Q: What does LDA give for Si4GeCSn2 [Pm] (remark: doubtful: it includes the strain energy of another functional's geometry)?
A: The energy of mixing from Si2GeSn and Si2CSn in the P2/m structure is 76.87 meV/atom.

Q: What does HSE06 give for a Sn-on-As substitution (Sn_As) (site 1 of 2) in In3Ga3P4As2 [P1, No. 1] (1 in 6)?
A: The substitution energy is 2.27 eV.